Relaxed structures from a DFT study of the reaction Ta(CH3)3Cl2* → Ta(CH2)(CH3)2Cl2* + H* on Si-terminated TaSi2(10-12) precovered with 7.9 Cl per nm²

They can include metastable forms and reference structures, such as a clean host or a free molecule. Learned potentials proposed many of the starting structures, and made any amorphous part.

A slab (Cl12Si60Ta27), relaxed in rev-vdW-DF2 with the first 45 atoms held:
99
Lattice="14.3049 0 0 -4.6427 10.6756 0 0 0 27.5" pbc="T T F"
Si 10.787 1.638 6
Si 6.519 2.264 6.038
Si -0.298 5.197 6
Si 9.74 5.822 6.038
Si 2.923 8.755 6
Si -1.344 9.381 6.038
Si 13.721 0.529 6.488
Si 2.636 4.087 6.488
Si 5.857 7.646 6.488
Ta 8.317 0.564 6.88
Si 4.068 1.101 6.86
Ta 11.538 4.123 6.88
Si 7.289 4.66 6.86
Ta 0.454 7.681 6.88
Si 10.509 8.218 6.86
Ta 0.257 3.004 7.31
Ta 3.478 6.563 7.31
Ta 6.698 10.121 7.31
Ta 1.67 0.107 7.74
Ta 4.891 3.665 7.74
Ta 8.112 7.224 7.74
Si 9.069 3.049 7.759
Si -2.015 6.607 7.759
Si 1.205 10.166 7.759
Si 12.182 1.921 8.132
Si 1.098 5.48 8.132
Si 4.319 9.038 8.132
Si 6.761 2.045 8.581
Si 2.493 2.671 8.62
Si 9.981 5.604 8.581
Si 5.714 6.229 8.62
Si -1.103 9.162 8.581
Si 8.935 9.788 8.62
Si 9.695 0.936 9.069
Si -1.389 4.494 9.069
Si 1.831 8.053 9.069
Si 0.042 1.508 9.442
Si 3.263 5.067 9.442
Si 6.483 8.625 9.442
Ta 4.291 0.971 9.461
Ta 7.512 4.53 9.461
Ta 10.733 8.088 9.461
Ta 10.536 3.411 9.891
Ta -0.548 6.97 9.891
Ta 2.672 10.528 9.891
Ta 11.937 0.515 10.288
Si 5.03 3.428 10.296
Ta 0.87 4.063 10.333
Si 8.293 7.013 10.34
Ta 4.071 7.631 10.273
Si -2.814 10.556 10.322
Si 8.132 2.337 10.673
Si 11.382 5.88 10.688
Si 0.314 9.424 10.718
Si 1.696 6.638 11.149
Si 9.111 9.546 11.135
Si 2.683 2.426 11.233
Si 12.798 3.103 11.212
Si 5.925 6.022 11.206
Si 4.964 10.227 11.159
Si 5.653 1.381 11.684
Si -2.138 8.449 11.734
Si 8.825 4.939 11.803
Ta 0.257 1.328 12.015
Ta 3.547 4.964 11.951
Ta 6.716 8.537 12.025
Si 10.223 1.909 12.066
Si -0.774 5.488 12.185
Si 2.552 9.016 12.191
Ta 6.493 3.798 12.383
Ta 9.819 7.331 12.443
Ta 3.303 0.22 12.461
Ta 7.902 0.852 12.765
Ta 11.118 4.42 12.789
Si 4.364 7.466 12.845
Si 1.251 4.425 12.944
Ta 0.167 7.96 12.94
Si 12.244 1.796 13.179
Si 4.126 2.697 13.197
Si -3.737 9.768 13.2
Si 7.357 6.399 13.276
Si 0.946 10.364 13.486
Si 8.782 3.128 13.649
Si -2.218 6.732 13.713
Si 4.974 9.786 13.732
Si 8.09 10.156 13.66
Si 2.292 6.517 13.795
Cl 0.882 2.649 14.195
Cl 6.158 5.09 14.646
Cl 8.926 6.714 14.834
Cl -2.329 10.289 14.844
Cl 12.108 3.296 14.867
Cl 6.685 0.602 15.098
Cl 0.301 8.254 15.36
Cl 8.901 3.341 15.736
Cl 2.73 5.988 15.776
Cl -2.307 6.552 15.802
Cl 5.001 9.263 15.773
Cl 8.341 10.21 15.757
